silver aluminum selenide (space group P-4m2, tetragonal); PET-MAD-S 1.6 (machine-learned potential); E_f -0.71 eV/atom
Ba3 S7 Ti2 (space group I4/mmm, tetragonal), at 0.5 GPa; r2SCAN (remark: without LO-TO splitting); maximum zone-center phonon frequency (no LO-TO splitting) 332 cm⁻¹